Simulation summary

Calculations on the (0001) surface of CsAlTaSi2N5 in P3m1 with r2SCAN+rVV10 yield a surface energy per unit area of 0.08 J m-2.

Calculations on the (1 1 0) surface of AgLi2As in Cmcm with r2SCAN+rVV10 yield a surface energy per unit area of 0.59 J m-2.

Calculations on the (1 1 2) surface of β-SnCsI3 with r2SCAN+rVV10 yield a surface energy per unit area of 0.22 J m-2.

Calculations on the (1 1 2) surface of Sn2Pd in I4/mcm with r2SCAN yield a surface energy per unit area of 0.53 J m-2.

Calculations on the (0 1 0) surface of Ta2CaO6 in Pbcn with r2SCAN yield a surface energy per unit area of 1.08 J m-2.

With r2SCAN+rVV10, we obtain for the (001) surface of Cd4S3Cl2 in I-4m2 a surface energy per unit area of 0.12 J m-2.

Calculations on the (21-30) surface of ZnNi2Mg3La3 in P-62m (spin-paired calculation) with PBEsol yield a surface energy per unit area of 1.00 J m-2.

With r2SCAN+rVV10, we obtain for the (0 1 0) surface of GaSeI in Pca21 a surface energy per unit area of 0.11 J m-2.

With r2SCAN, we obtain for the (1 0 1) surface of CdMg2Sb2 in Ibca a surface energy per unit area of 0.47 J m-2.

With r2SCAN+U+rVV10, we obtain for the (1 1 0) surface of Cu2CaO4 in I41/a a surface energy per unit area of 1.70 J m-2.

With r2SCAN, we obtain for the (1 0 2) surface of TaB in Pnma a surface energy per unit area of 3.50 J m-2.

Calculations on the (01-12) surface of calcite-type ScBO3 with PBEsol yield a surface energy per unit area of 0.98 J m-2.

With r2SCAN, we obtain for the (11-20) surface of Ga16As15I in P3m1 a surface energy per unit area of 0.50 J m-2.

Calculations on the (1 0 0) surface of Ni16Fe6Si7 in Fm-3m with r2SCAN yield a surface energy per unit area of 2.22 J m-2.

Calculations on the (0 1 1) surface of TaIrSr2O6 in P21/c with r2SCAN (remark: may be polar) yield a surface energy per unit area of 1.65 J m-2.

With r2SCAN+rVV10, we obtain for the (015) surface of chalcostibite CuSbS2 in Pnma a surface energy per unit area of 0.45 J m-2.